Simulation summary

r2SCAN run on Y6GeTe5(01-14) surface in P-3m1 finished: r2SCAN-calculated energy of nondissociative adsorption of H2 = -0.19 eV
r²SCAN+rVV10 run on W8TaKSe6S12 in P6_3/mmc finished: cell volume per atom = 23 A^3/atom
r²SCAN+rVV10 run on CrNaP in P4/nmm finished: shear modulus G = 27 GPa, Young's modulus = 68 GPa
r²SCAN+rVV10 run on TiSe5 in Cmcm finished: ρ = 5.03 g cm⁻³, energy relative to competing phases = 4 meV per atom, cohesive energy = 3.72 eV atom⁻¹, density of states at the Fermi level = 0.01 per eV per atom
r2SCAN run on Si3CO4 in C2/c finished: calculated smallest direct gap = 6.40 eV
r2SCAN run on Os4Th3Si4 in Immm finished: calculated bandgap = 0.0 eV
r2SCAN run on ThYLa2N4 in P2/c finished: net magnetization = 0.0 μ_B/atom
r2SCAN run on AlMn3(111) surface in I4/mmm finished: electron work function = 4.2 eV
r2SCAN run on ZrAgRbSeS2 in P2_1/m, gap: HSE06, wavelength: 589, thickness: 500 finished: calculated Kane energy parameter of the lowest vertical band-to-band transition = 0.00 eV
derived from HSE06, and from a hydrogen-like model (on r²SCAN+rVV10's band mass), and from the study of a defect (r²SCAN+rVV10, against HSE06's band edges) run on zinc-blende silicon carbide, nitrogen replacing carbon finished: E_f(ionized donor, EF = E_CBM) = 0.85 eV
r2SCAN run on BaLaCuO5B in P4bm finished: ρ = 6.12 g cm⁻³, energy relative to competing phases = -16 meV per atom, cohesive energy = 6.09 eV atom⁻¹
r²SCANh run on UHf23CO23N16 in Pm finished: enthalpy of formation = -2.9 eV atom⁻¹
derived from a search for surface states (r²SCAN) run on Al2CdTe4 in I-42m (remark: may differ on a face or cut of like energy) finished: bulk bandgap retention at the surface with a semilocal functional = 96 %
r2SCAN run on HfZnCu2Te4(110) surface in I-4 finished: surface energy γ = 0.4 J m-2
band alignment in G0W0 (on r²SCAN's bands) run on InNbMoO7 in P-3, (0001) surface finished: ionization energy (G0W0) = 10.21 eV, E_vac − E_CBM (G0W0, most stable face) = 5.29 eV
r2SCAN run on AlRuFe6Zr4 in P-3m1 finished: calculated bandgap = 0.0 eV
r²SCANh run on PaLaSr23Te7O48 in P-1 finished: enthalpy of formation = -2.7 eV atom⁻¹
r2SCAN run on La4V3O16P(1-10) surface in P1 finished: surface energy γ = 0.6 J m-2
r2SCAN run on FeAlN in P4/mmm finished: cell volume per atom = 10 A^3/atom
r2SCAN run on Zr3As in Cmcm finished: enthalpy of formation = -0.8 eV atom⁻¹
r2SCAN run on CsBa3Ir6O19 in R3 finished: bulk modulus B = 118 GPa
evGW0 from r²SCAN run on lanthanum tantalate in I4_1/a finished: minimum vertical QP gap in eigenvalue-only self-consistent GW with fixed W (evGW0) = 7.79 eV
r2SCAN run on Ni4GaGe in Pmn21, (010) surface, no spin finished: surface energy γ = 1.8 J m-2
PBEsol run on Hf4RbN5 in R-3m finished: shear modulus G = 104 GPa, Young's modulus = 260 GPa
r²SCAN+rVV10 run on KAc3Te4 in P63/mmc finished: cell volume per atom = 39 A^3/atom
r2SCAN run on ordered VSe0.75S0.25 in P-6m2 finished: shear modulus G = 56 GPa, Young's modulus = 139 GPa
r2SCAN run on Ga5Sc3O12 in Ia-3d finished: ρ = 5.26 g cm⁻³, energy relative to competing phases = 51 meV per atom, cohesive energy = 5.72 eV atom⁻¹
r2SCAN run on ordered ZrW1.25Mo0.75 in R-3m finished: ρ = 11.81 g cm⁻³, energy relative to competing phases = 1 meV per atom, cohesive energy = 6.76 eV atom⁻¹, density of states at the Fermi level = 0.47 per eV per atom
a learned potential, on a structure that the potential relaxed and DFT didn't run on Re4MoCa3O20 in Cc finished: volume after relaxation with a machine-learning interatomic potential instead of DFT = 14.43 A^3/atom, energy of formation ΔEf from a machine-learned interatomic potential at the geometry optimized with that potential rather than DFT = -2.159 eV atom⁻¹, MLIP energy above competing phases (MLIP-relaxed structure, no DFT relaxation) = 27 meV per atom
r²SCAN+U run on GaVF5 in C2/c, (10-1) surface finished: surface energy γ = 0.6 J m-2
r2SCAN run on Ti4Pt2N3 in P-3m1 finished: shear modulus G = 112 GPa, Young's modulus = 292 GPa
r²SCAN+rVV10 run on Zr2AlBeTe2 in Amm2 finished: net magnetization = 0.0 μ_B/atom